Computed values

trigonal As4 Au2 Ba3 Zn2 (space group P$\bar{3}$m1, no. 164), uniaxially strained by -1.5% along [1$\bar{1}$00]; SevenNet-l3i5 (machine-learned potential); strain energy per atom: 1.228 meV/atom; σ$_{uniaxial}$ (tensile > 0): -0.966 GPa
monoclinic B1 Cu1 O1 Se1 (space group Cc, no. 9), P = 3 GPa; r2SCAN; V/N: 12.6 A^3/atom
trigonal Ge8 Pb1 Si3 (space group P3m1, no. 156), strained +2.25% in shear between [1$\bar{1}$00] and [11$\bar{2}$0]; PBEsol; strain energy per atom: 1.125 meV/atom; shear stress component: 0.717 GPa
tetragonal MgO (magnesia) (space group P4$_2$/mnm, no. 136); GW (G₀W₀@r2SCAN); calculated direct gap E$_g$,dir: 6.026 eV [measured: MgO (cubic, Fm-3m): band gap 7.5 eV]
trigonal Li1 S1 Sc1 Te1 (space group P3m1, no. 156), in the LiLuSTe lattice; MACE-MPA-0 (machine-learned potential) (remark: without LO-TO splitting); highest-frequency Γ mode without LO–TO splitting: 345 cm⁻¹
orthorhombic C3 Ge2 Si5 (space group Imm2, no. 44); r2SCAN (remark: doubtful: it relaxed to a cell whose proportions differ from the given one's by over 8%); enthalpy of formation: 0.11 eV per atom
Fr2LuAgI5Br (space group I4mm); PBEsol; direction-averaged hole mass m$_h$ (harmonic mean): 0.503 mₑ; maximum zone-centre vibrational frequency of the computational cell: 161.3 cm⁻¹; energy relative to the composition-weighted average of Fr$_2$LuAgBr$_6$ and Fr$_2$LuAgI$_6$ in their Fm$\bar{3}$m forms: 3.314 meV/atom
orthorhombic Al4 Ga1 N3 O3 (space group Pmm2, no. 25); r2SCAN (remark: doubtful); direction-averaged hole mass m$_h$ (harmonic mean): 2.014 mₑ
orthorhombic Al3 As1 Sb2 (space group Pmm2, no. 25); HSE06; calculated direct gap E$_g$,dir: 1.339 eV
triclinic As2 Ga1 In5 N4 (space group P1, no. 1); PBEsol; electronic DOS in a window of about ±0.4 eV centered on the Fermi energy: 0.110 states/eV per atom; G$_{Hill}$: 39.79 GPa; VRH-averaged elastic modulus E: 105.6 GPa; maximum zone-centre vibrational frequency of the computational cell: 541.7 cm⁻¹; energy relative to the composition-weighted average of In$_3$N$_2$As and Ga$_3$N$_2$As in their Imm2 forms: 12.64 meV/atom; Poisson's ratio (Hill): 0.328
tetragonal Si5 Sn1 (space group I$\bar{4}$m2, no. 119); LDA; calculated band gap E$_g$: 0.21 eV
orthorhombic Au1 Rb1 S1 (space group Cmcm, no. 63); HSE06; calculated direct gap E$_g$,dir: 3.065 eV